Q: What does r2SCAN give for the (211) surface plane of cubic tantalum zinc nitride (Ta3Zn3N) (space group Fd-3m, #227)?
A: The surface formation energy is 2.3 J m-2.

Q: What does r2SCAN give for cubic Fe3Ge4Sb3 (211) (space group Im-3m, #229)?
A: The surface formation energy is 0.6 J m-2.

Q: What does r2SCAN+D4 give for the (102) surface of SbOF (space group P212121)?
A: The surface formation energy is 0.3 J m-2.

Q: What does r2SCAN give for trigonal hafnium tungstate (0001) (space group P-3m1, #164)?
A: The surface formation energy is 0.2 J m-2.